At the PET-OMat-S (machine-learned potential) level, YCo3 (space group R-3m) (biaxial ε∥ = -0.8%, (0001) plane) shows a strain energy Es of 1.081 meV per atom and an average in-plane normal stress (+ tensile, − compressive) of -1.557 GPa.

At the PET-OMat-S (machine-learned potential) level, CuNiF4 (space group Cmmm) (under uniaxial strain of -3% in the [100] direction) (remark: doubtful: it relaxed to a cell whose proportions differ from the given one's by over 8%) shows a strain energy Es of 5.047 meV per atom and a uniaxial stress σ (positive in tension) of -4.757 GPa.

At the PBE level, ordered In0.2Ga0.8P0.6As0.4 (space group R3m) (under uniaxial strain of +2% in the [0001] direction) shows a strain energy Es of 3.593 meV per atom and a uniaxial stress σ (positive in tension) of 2.523 GPa.

According to MACE-MPA-0+D3(BJ) (machine-learned potential), KGdSeTe (space group R3m) (biaxial ε∥ = +2.25%, (0001) plane) has a strain energy Es of 6.603 meV per atom and an average in-plane normal stress (+ tensile, − compressive) of 1.443 GPa.

At the PBE level, GeSiN2O (space group Cm) (under uniaxial strain of -3% in the [100] direction) shows a strain energy Es of 7.048 meV per atom and a uniaxial stress σ (positive in tension) of -5.421 GPa.

At the MACE-MPA-0 (machine-learned potential) level, ordered Ta0.5Nb0.5Co2 (space group P-3m1) (biaxial ε∥ = -2%, (0001) plane) shows a strain energy Es of 11.00 meV per atom and an average in-plane normal stress (+ tensile, − compressive) of -7.171 GPa.

According to PET-OMAD-S (machine-learned potential), In3V3N8 (space group Pm) (biaxial ε∥ = +2.4%, (001) plane) has a strain energy Es of 6.818 meV per atom and an average in-plane normal stress (+ tensile, − compressive) of 3.131 GPa.

According to PET-OMat-S (machine-learned potential), Ta5V2C6Si (space group R3m) (biaxial ε∥ = +2%, (0001) plane) has a strain energy Es of 12.46 meV per atom and an average in-plane normal stress (+ tensile, − compressive) of 8.460 GPa.

According to PET-MAD-S 1.6 (machine-learned potential), PbGe3Si2N8 (space group Pm) (under uniaxial strain of -3.6% in the [010] direction) has a strain energy Es of 19.74 meV per atom and a uniaxial stress σ (positive in tension) of -14.50 GPa.

According to PET-OMat-S (machine-learned potential), ordered ZnS0.5Se0.5 (space group P63mc) (biaxial ε∥ = +2%, (0001) plane) has a strain energy Es of 6.996 meV per atom and an average in-plane normal stress (+ tensile, − compressive) of 2.469 GPa.

At the PET-OMat-S (machine-learned potential) level, Hf3ZrN4 (space group C2/m) (+3% uniaxial strain along [010]) shows a strain energy Es of 9.940 meV per atom and a uniaxial stress σ (positive in tension) of 8.986 GPa.

At the MACE-MPA-0 (machine-learned potential) level, Ti3TaSi4 (space group Pmmm) (under uniaxial strain of -1.2% in the [001] direction) shows a strain energy Es of 0.816 meV per atom and a uniaxial stress σ (positive in tension) of -1.431 GPa.